crystal  space group  system  method  remark  result  expt.
TiPd<sub>2</sub>Zn<sub>3</sub>  P4mm  -  HSE12s  -  density of electronic states g(E) within roughly 0.4 eV on either side of the Fermi level 0.339 states/eV per atom; spin polarisation of the electronic states near the Fermi level 5.67 %; largest on-site spin moment 0.883 μB  -
Ba<sub>2</sub>SrIn  P4/mmm  -  r2SCAN  -  density of electronic states g(E) within roughly 0.4 eV on either side of the Fermi level 0.985 states/eV per atom  -
Nb14WRh  Cmmm  neutral C interstitial, 32-atom cell  LDA  -  density of electronic states g(E) within roughly 0.4 eV on either side of the Fermi level 0.944 states/eV per atom  -
Nb<sub>3</sub>Au<sub>2</sub>  I4/mmm  Au-site Ge, site fraction 1/10  HSE06  -  density of electronic states g(E) within roughly 0.4 eV on either side of the Fermi level 0.447 states/eV per atom  -
MnFe<sub>2</sub>Pt<sub>4</sub>Ni<sub>4</sub>  Immm  -  r2SCAN  -  density of electronic states g(E) within roughly 0.4 eV on either side of the Fermi level 0.743 states/eV per atom; spin polarisation of the electronic states near the Fermi level -50.46 %; largest on-site spin moment 3.940 μB; E<sub>mix</sub> (ref. Fe<sub>3</sub>Pt<sub>4</sub>Ni<sub>4</sub> and Mn<sub>3</sub>Pt<sub>4</sub>Ni<sub>4</sub>, both Immm) -4.435 meV per atom  -
Ta3V2CN4  P-6m2  Zr substituting for Ta (site 1 of 2), 1 in 12  r2SCAN  -  density of electronic states g(E) within roughly 0.4 eV on either side of the Fermi level 0.435 states/eV per atom  -
Zr<sub>4</sub>GaC<sub>2</sub>  Cmcm  Zr-site Ta (4-fold site), site fraction 1/24  HSE06  -  density of electronic states g(E) within roughly 0.4 eV on either side of the Fermi level 0.372 states/eV per atom  -
Ti<sub>6</sub>PdIn  Pm-3  neutral In monovacancy, 32-atom simulation cell  LDA  -  density of electronic states g(E) within roughly 0.4 eV on either side of the Fermi level 1.428 states/eV per atom  -
delta-Pd<sub>2</sub>Al<sub>3</sub>  P-3m1  Pd-site Cu, site fraction 1/18  SOGGA  -  density of electronic states g(E) within roughly 0.4 eV on either side of the Fermi level 0.235 states/eV per atom  -
Sc<sub>3</sub>Ta<sub>2</sub>NbC<sub>6</sub>  C2/m  -  HSEsol+SOC  -  density of electronic states g(E) within roughly 0.4 eV on either side of the Fermi level 0.108 states/eV per atom  -
BaNb4O6  P4/mmm  -  LDA  -  density of electronic states g(E) within roughly 0.4 eV on either side of the Fermi level 0.275 states/eV per atom  -
Ag<sub>8</sub>As  I4/mmm  -  PBEsol  -  density of electronic states g(E) within roughly 0.4 eV on either side of the Fermi level 0.302 states/eV per atom  -
Y<sub>3</sub>MnAl<sub>3</sub>Ge<sub>2</sub>  P-62m  neutral antisite Y on the Al sublattice, 27-atom simulation cell  HSE12s  not the ground state  density of electronic states g(E) within roughly 0.4 eV on either side of the Fermi level 0.393 states/eV per atom; spin polarisation of the electronic states near the Fermi level -8.95 %; net spin magnetization integrated over the cell 10.2 μB; largest on-site spin moment 4.232 μB  -
Mg<sub>2</sub>YSi<sub>2</sub>  P2/m  Si-site As, site fraction 1/12  mBEEF  -  density of electronic states g(E) within roughly 0.4 eV on either side of the Fermi level 0.305 states/eV per atom  -
Ba<sub>3</sub>Zn<sub>2</sub>Sn<sub>2</sub>  C2/m  Ba-site Y (8-fold site), site fraction 1/12  r2SCAN+SOC  -  density of electronic states g(E) within roughly 0.4 eV on either side of the Fermi level 0.586 states/eV per atom  -
W  Im-3m  -  SG4  -  density of electronic states g(E) within roughly 0.4 eV on either side of the Fermi level 0.471 states/eV per atom; modulus of rigidity (Hill average) 159.2 GPa; VRH Young's modulus 410.9 GPa; single-crystal elastic constant C11 548.5 GPa; single-crystal elastic constant C12 216.5 GPa; single-crystal elastic constant C44 154.8 GPa  shear modulus = 153 GPa (bcc), Young's modulus = 390 GPa, C11 = 522 GPa, C12 = 203 GPa (bcc, single crystal), C44 = 160 GPa (bcc)
La4Ni3O8  I4/mmm  V substituting for Ni (site 1 of 2), 1 in 6  HSE06  -  density of electronic states g(E) within roughly 0.4 eV on either side of the Fermi level 0.047 states/eV per atom; spin polarisation of the electronic states near the Fermi level 91.80 %; net spin magnetization integrated over the cell 7 μB; largest on-site spin moment 1.883 μB  -
La5SnGe2  Fmmm  neutral Sn vacancy, 32-atom cell  r2SCAN  -  density of electronic states g(E) within roughly 0.4 eV on either side of the Fermi level 1.074 states/eV per atom  -
Hf<sub>4</sub>SeS  P-6m2  S-site N, site fraction 1/4  HSE06  -  density of electronic states g(E) within roughly 0.4 eV on either side of the Fermi level 0.272 states/eV per atom  -
Ca<sub>5</sub>In  P4/mmm  In-site Ag, site fraction 1/4  PBEsol  -  density of electronic states g(E) within roughly 0.4 eV on either side of the Fermi level 1.017 states/eV per atom  -
Hf<sub>2</sub>Bi<sub>3</sub>Sb<sub>3</sub>  Cm  -  r2SCAN  -  density of electronic states g(E) within roughly 0.4 eV on either side of the Fermi level 0.448 states/eV per atom; modulus of rigidity (Hill average) 34.86 GPa; VRH Young's modulus 89.68 GPa; E<sub>mix</sub> (ref. HfBi<sub>3</sub> and HfSb<sub>3</sub>, both Cmcm) 7.429 meV per atom; Poisson's ratio (Voigt–Reuss–Hill average) 0.286; longitudinal sound speed in the polycrystalline material 3.316 km s⁻¹  -
TiMoSi<sub>3</sub>C<sub>5</sub>  P3m1  Mo-site In, site fraction 1/4  r2SCAN  doubtful: the average over energy may be far from the value at the Fermi level itself, and can even change the other way  density of electronic states g(E) within roughly 0.4 eV on either side of the Fermi level 0.233 states/eV per atom  -
Au<sub>2</sub>AgCuIn<sub>2</sub>  P-4m2  neutral native Cu interstitial, 24-atom simulation cell  r2SCAN  -  density of electronic states g(E) within roughly 0.4 eV on either side of the Fermi level 0.338 states/eV per atom  -
YPd<sub>6</sub>Al  P4/mmm  -  PBEsol  -  density of electronic states g(E) within roughly 0.4 eV on either side of the Fermi level 0.668 states/eV per atom  -
Ta19VMo12  I4mm  -  r2SCAN  -  density of electronic states g(E) within roughly 0.4 eV on either side of the Fermi level 0.870 states/eV per atom  -
Ta<sub>3</sub>Si<sub>5</sub>C<sub>8</sub>  P3m1  -  SCAN  -  density of electronic states g(E) within roughly 0.4 eV on either side of the Fermi level 0.284 states/eV per atom  -
CaSb3  C2/m  neutral Sb interstitial, 32-atom cell  HSE06  -  density of electronic states g(E) within roughly 0.4 eV on either side of the Fermi level 0.217 states/eV per atom  -
Ga<sub>3</sub>Al<sub>3</sub>N<sub>5</sub>As  P3m1  neutral interstitial F, 48-atom simulation cell  PBEsol  -  density of electronic states g(E) within roughly 0.4 eV on either side of the Fermi level 0.111 states/eV per atom  -
MgAgBi  P4/nmm  -  MS0  -  density of electronic states g(E) within roughly 0.4 eV on either side of the Fermi level 0.220 states/eV per atom  -
Zr<sub>2</sub>NiSi<sub>3</sub>  Fmmm  neutral Si monovacancy (site 2 of 2), 24-atom simulation cell  MS-PBEl  -  density of electronic states g(E) within roughly 0.4 eV on either side of the Fermi level 0.432 states/eV per atom  -
Y<sub>5</sub>CS<sub>5</sub>  C2/m  -  PBEsol  -  density of electronic states g(E) within roughly 0.4 eV on either side of the Fermi level 0.193 states/eV per atom; modulus of rigidity (Hill average) 56.06 GPa; VRH Young's modulus 138.3 GPa; Poisson's ratio (Voigt–Reuss–Hill average) 0.234; longitudinal sound speed in the polycrystalline material 6.080 km s⁻¹; polycrystalline transverse sound velocity 3.583 km s⁻¹  -
TiCu<sub>2</sub>Al  P4mm  neutral Ti monovacancy (site 3 of 3), 48-atom simulation cell  r2SCAN  -  density of electronic states g(E) within roughly 0.4 eV on either side of the Fermi level 0.531 states/eV per atom  -